DFT results

| formula | space group | case | functional | result |
|---|---|---|---|---|
| Zr₂Ru₃NiSi₂Ge | Amm2, No. 38 | - | WC | theoretical band gap 0.00 eV |
| VHf₂SeS₅ | Cm, No. 8 | under 2 GPa | HSE06 | largest spin moment on one atom 1.095 μB |